Computed values

Formula, Symmetry, Case, Theory, Remark, Result
NbW₂Mo(1 1 0) surface, Fm3̄m, 4.5 Å thick film, r2SCAN meta-GGA, -, E_surf 3.0 J/m²
LaAuGe, P6̄m2, "Zn substituting for Ge, site fraction 1/12", PET-OMat-S (machine-learned potential), -, energy of substitution 0.5 eV
Hf₃ZrNi₄Ge₄, Pm, -, r2SCAN meta-GGA, -, V/N 15 Å³/atom
Pb2SnHgTe4, P2/m, -, GGA-PBEsol, -, density of states within about 0.4 eV of the Fermi energy 0.310 states/eV per atom
BeMg₂SeS₂, Cm, -, GGA-PBEsol, -, ΔEf -1.2 eV/atom
ZnGeSn₂O₆, R3, "Bi substituting for Ge, site fraction 1/4", HSE06 hybrid DFT, doubtful: it includes the strain energy of another functional's geometry, energy of substitution 0.7 eV
Ga₂AlBAs₄(112̄0) surface, R3m, 5.8 Å thick film, GGA-PBEsol, -, IP 4.7 eV
La₄SbSe₃, Pmmm, "S substituting for Se (site 2 of 2), site fraction 1/12", HSE06 hybrid DFT, -, energy of substitution -0.1 eV